DFT results

At the PBE level, a neutral Sb interstitial in marcasite-type RuSb2 (Pnnm) (24-atom cell) shows a largest shift of a host atom of 1.186 Å.

According to PBEsol, a neutral native nitrogen interstitial in willemite-II Si3N4 (28-atom cell) has a largest shift of a host atom of 0.912 Å.

At the PBEsol level, a neutral interstitial copper atom in Ge9Si (R3m, #160) (40-atom cell) shows a largest shift of a host atom of 0.056 Å.

According to r2SCAN, a neutral Au interstitial in Au5Cd8 (I-43m) (26-atom cell) has a largest shift of a host atom of 1.876 Å.

According to PBE, a neutral Sb interstitial in SnGeSb4Te8 (P1) (28-atom cell) has a largest shift of a host atom of 0.279 Å.

At the PBEsol level, a neutral interstitial lithium atom in Sc2GaN3 (P-3m1, #164) (under -0.5% of biaxial strain in the (0001) plane ({111} on the underlying cubic axes), 24-atom cell) shows a largest shift of a host atom of 0.230 Å.

According to PBEsol, a neutral Li interstitial in Ga2AlInAs2BiSb (Pm) (32-atom cell) has a largest shift of a host atom of 0.203 Å.

According to LDA, a neutral Mo vacancy in TiMo (Cmmm) (32-atom cell) has a largest shift of a host atom of 0.123 Å.

According to PBEsol, a neutral H interstitial in K2NiF4 (Fmmm) (28-atom cell) has a largest shift of a host atom of 0.761 Å.

At the rev-vdW-DF2 level, a neutral Se interstitial in 1T-PtSe2 (P-3m1) (under +2.4% of biaxial strain in the (0001) plane, 27-atom cell) shows a largest shift of a host atom of 1.461 Å.

According to r2SCAN, a neutral Hf interstitial in HfZr2TiO8 (I-42m) (24-atom cell) has a largest shift of a host atom of 0.353 Å.

According to PBEsol, a neutral native hafnium interstitial in t-HfO2 (48-atom cell) has a largest shift of a host atom of 0.168 Å.